a-In–Ga–Zn–O with cation ratio In:Ga:Zn = 1:4:1, 13 O atoms (those within 4 Å of the defect) at an O vacancy holding one H (charge -1; as H on metal; the missing O was bonded to 1 In, 2 Ga and 1 Zn; nearest metals Ga at 1.7 Å, Zn at 2.1 Å, In at 2.3 Å, Ga at 2.6 Å and Ga at 3.4 Å) by r²SCAN (remark: not checked against measurements; a learned potential made the glass; metals trap two of the electrons, and in HSE06 such forms are almost never as stable as charge +1; includes a lasting rearrangement of the glass; without the cell's charged background, about 0.2 eV higher per unit of positive charge) → mean initial-state O 1s binding-energy shift (relative to the same atoms without the defect) -0.05 eV
substitutionally C-doped InAlP2 (P-4m2, 6.25% of P sites, 1.4×10²¹ cm⁻³), ordered alloy, neutral dopants in a periodic supercell, undoped r2SCAN lattice parameters, without SOC by TASK on r2SCAN geometries (remark: not checked against measurements) → Fermi level below the valence band edge 0.294 eV, Fermi level below the conduction band edge 2.835 eV
CH3CH2I(ads) → CH2CH2I(ads) + H(ads) on Mo(110) at an O precoverage of 10.7 nm⁻², A = 1.12 nm² by RPBE//rev-vdW-DF2 (remark: the layer rearranges into a higher form than its reference, and a lower one may exist; the layer rearranges into a lower form than its reference; the layer has a lower arrangement that the search missed; the barrier may be too high, as the path starts above the reactants' lowest state; further bonds break past the saddle) → reverse activation barrier from the separately adsorbed products 0.75 eV
reaction Al(N(CH3)2)(dmap)* → Al(dmap)* + N(CH3)2* on Al/Cu-terminated η2-CuAl(001) (axes b < c < a), dmap: 1-dimethylamino-2-propoxide by RPBE//rev-vdW-DF2 (remark: this method puts whole depositions too far uphill) → reaction energy (each species adsorbed separately) 0.12 eV
bare (010) β-Ga2O3, N atom (in NH2; bonded to 2 H, and to 2 Ga of the surface) of the adsorbed product of the step NH3 → NH2* + H* (NH3 dissociates at a bond to H), at a coverage of 0.73/nm² by r2SCAN+rVV10 (remark: the surface is metastable, as it has a lower form; the product may have lower forms) → bond length N-H 1.02 Å, shortest bond length N-Ga (to the surface) 1.96 Å, longest bond length N-Ga (to the surface) 2.01 Å, height above the adsorbate-free surface's top heavy atom 1.2 Å
tetragonal rutile SnO2, S on the O site, charge +1, spin 1/2, about C2v symmetry, nucleus: S with 3 Sn at 2.36 to 2.40 Å, part of the defect and with the most spin by PBEsol on HSE06 geometries (remark: this charge is never the stable one; the isotropic part lacks core polarization) → isotropic ³³S hyperfine coupling a 23.5 MHz, axial ³³S hyperfine coupling b (A∥ = a + 2b) 59.3 MHz
ZB GaAs, As on the Ga site adjacent to B on the Ga site, charge +1, spin 1/2, about Cs symmetry, nucleus: As with 1 B at 2.14 Å and 3 Ga at 2.49 Å, 3.43 Å from the atom with the most spin by HSE06 → quadrupole coupling eQVzz/h of ⁷⁵As 31.8 MHz, field-gradient asymmetry η 0.14, net spin on the atom (in its Voronoi cell) 0.021 electrons, net s spin on the atom (in its PAW sphere) 0.004 electrons, net p spin on the atom (in its PAW sphere) 0.006 electrons, net d spin on the atom (in its PAW sphere) 0.001 electrons
amorphous indium zinc oxide with an atomic In:Zn ratio of 1:5, O atom (neighbours Zn at 2.11 Å (which has 5 O), In at 2.15 Å (5 O), In at 2.19 Å (6 O), In at 2.25 Å (6 O)), quenched structure 1 without defects, reorganized into a lower-energy form, spectrum broadened by 1 eV, energy scale aligned using the measured ZnO peak by LAK with a full core hole on r2SCAN geometries (remark: not checked against measurements; a learned potential made the glass) → peak cross-section of the O K-edge absorption (1st of 3 peaks) 1.03 Mb, peak cross-section of the O K-edge absorption (2nd of 3 peaks) 0.78 Mb, peak cross-section of the O K-edge absorption (3rd of 3 peaks) 0.52 Mb
CdSe (space group F-43m), in shear on (111) along [1-10], other stresses relaxed by r²SCAN → lowest phonon frequency (over a small supercell's wavevectors without the translations, negative if imaginary, at 31.5% shear strain) 0.78 THz
Al(hfac)(CH3) adsorbed on Al/Cu-terminated θ-CuAl2(101), hfac: hexafluoroacetylacetonate by rev-vdW-DF2 (remark: this method missed its lab check) → formation energy (against Al(s), CH4(g), H2O(g), HF(g) and H2(g)) 6.79 eV
vacancy on the C site near the SiO2-on-4H-SiC(1-100) interface, 4H-SiC region, 3.7 Å from interface no. 1, 4 Si in the site's first coordination shell by TASK (remark: one site in one model; shallow levels aren't counted) → stable charge with the Fermi level at the VBM of 4H-SiC 2 e, stable charge with the Fermi level at the CBM of 4H-SiC -2 e
interstitial O near the interface of amorphous HfO2 on amorphous SiO2, 4.0 Å into the amorphous SiO2 from interface 1, bonded to 2 O at charge +2, bonded to 3 Hf at charge -2, Fermi level at the VBM of amorphous HfO2, against O2 molecules by HSE06 (remark: one site in one model; the defect moves or rebonds away from this site; not checked against measurements) → formation energy (charge 0) 1.47 eV
bare W(110) surface, ordered monolayer of the carboxylic acid C7H5F9O2 (R-COOH → RCOO* + ½ H2, R = 1H,1H,2H,2H-perfluorohexyl), packing density 3.54 molecules/nm², 1 per supercell by rev-vdW-DF2 (remark: not checked against measurements) → work function of the uncoated surface 5.11 eV
clean C54-TiSi2(001) slab, O atom (bonded to C, and to Ti of the surface; one of 4 alike) of intact adsorbed dicobalt hexacarbonyl tert-butylacetylene, at a coverage of 0.64/nm² by r2SCAN ΔSCF on r2SCAN+rVV10 geometries (remark: its lab check passed, but had no case like this; the thin slab distorts; the surface is metastable, as it has a lower form; partly dissociated, with a bond stretched by over 18%) → core-level O 1s binding energy (from the Fermi level, calibrated to one measured line) 530.69 eV
HfN (space group Fm-3m, cubic), freestanding 2.25-nm-thick (100)-oriented thin film, number of atomic layers N = 10 by PBEsol on rescaled r2SCAN geometries → density of states at the Fermi level 0.297 states/(eV atom)
Si-terminated bare CoSi2(111) surface (outermost trilayer Si-Co-Si), Cl atom (bonded to Si of the surface) of reacted WOCl4 (split into Cl2OW (on Co and Si), Cl (on Si) and Cl (on Co and Si)), at a coverage of 0.91/nm² by r2SCAN ΔSCF on r2SCAN+rVV10 geometries (remark: its lab check passed, but had no case like this; other products may be lower) → core-level Cl 2p3/2 binding energy (from the Fermi level, calibrated to one measured line) 199.03 eV